Computed values

compound  case  theory  remark  result
perovskite compound LaLuO<sub>3</sub>  (001)-oriented film under -1% biaxial strain, space group P21/m, pseudocubic setting with a ≤ b  PBEsol on r2SCAN+rVV10 geometries  not checked against measurements  mean Born effective charge of La along a 4.29 e; mean Born effective charge of La along b 3.82 e; mean Born effective charge of La along c 4.31 e; mean Born effective charge of Lu along a 3.87 e; mean Born effective charge of Lu along b 3.80 e; mean Born effective charge of Lu along c 3.83 e
perovskite compound LaAlO<sub>3</sub>  (001)-oriented film under 0% biaxial strain, space group C2/c, pseudocubic setting with a ≤ b  PBEsol on r2SCAN+rVV10 geometries  not checked against measurements; its symmetry isn't settled  mean Born effective charge of La along a 4.44 e; mean Born effective charge of La along b 4.44 e; mean Born effective charge of La along c 4.45 e; mean Born effective charge of Al along a 2.92 e; mean Born effective charge of Al along b 2.92 e; mean Born effective charge of Al along c 2.91 e
perovskite LaScO3  (001) film at -3% biaxial strain, space group P21/m, pseudocubic axes a ≤ b  PBEsol on r2SCAN+rVV10 geometries  not checked against measurements  mean Born effective charge of La along a 4.28 e; mean Born effective charge of La along b 3.98 e; mean Born effective charge of La along c 4.40 e; mean Born effective charge of Sc along a 4.18 e; mean Born effective charge of Sc along b 4.12 e; mean Born effective charge of Sc along c 3.89 e